Simulation summary

PBEsol gives fluorite-type CoSi2 (Fm-3m) (-1.5% biaxial strain in the (001) plane) a density of 5.114 g/cm³, a mean distance to the nearest neighbour of 2.299 Å, a shortest distance from Si to its first shell of neighbours of 2.299 Å, a longest distance from Si to its first shell of neighbours of 2.299 Å and a strain normal to the (001) plane of 1.954 %. As measured, unstrained CoSi2 (Fm-3m) has a density of 4.9 g/cm³ (300 K).
PBEsol predicts that rhombohedral AlMoN2 (R-3m) has a density of 6.969 g/cm³, a mean distance to the nearest neighbour of 2.041 Å, a lattice constant a of 2.834 Å, a lattice constant c of 15.52 Å and a mean distance from the Al site to its 6 nearest neighbours of 1.994 Å.
PBEsol predicts that MgZnO2 (Cm) has a density of 4.274 g/cm³ and a mean distance to the nearest neighbour of 1.966 Å.
PBEsol predicts that orthorhombic Y2Ga3N5 (Immm) has a density of 6.539 g/cm³, a mean distance to the nearest neighbour of 2.172 Å, a lattice constant a of 3.166 Å, a lattice constant b of 4.660 Å, a lattice constant c of 15.73 Å and a mean distance from the Ga site to its 6 nearest neighbours of 2.230 Å.
PBEsol predicts that Ba2LaAg5Te6 (C2/m) has a density of 6.894 g/cm³, a mean distance to the nearest neighbour of 2.877 Å, a lattice constant a of 15.01 Å, a lattice constant b of 4.646 Å, a lattice constant c of 11.87 Å and a β of the conventional cell of 90.71 °.
PBEsol gives tetragonal Li2GeWO6 (P4/m) a density of 6.009 g/cm³, a mean distance to the nearest neighbour of 1.978 Å, a lattice constant a of 5.166 Å, a lattice constant c of 3.793 Å and a mean distance from the Ge site to its 6 nearest neighbours of 1.894 Å.
PBE gives orthorhombic ordered Ta0.5Nb0.5Bi (Imm2) a density of 12.37 g/cm³, a mean distance to the nearest neighbour of 2.884 Å, a lattice constant a of 3.814 Å, a lattice constant b of 3.874 Å, a lattice constant c of 12.57 Å and a mean distance from the Bi site to its 6 nearest neighbours of 2.890 Å.
PBE gives HgMg3S3Se (P3m1) a density of 3.745 g/cm³, a mean distance to the nearest neighbour of 2.507 Å, a lattice constant a of 4.132 Å, a lattice constant c of 13.46 Å and a mean distance from the Mg site to its 4 nearest neighbours of 2.499 Å.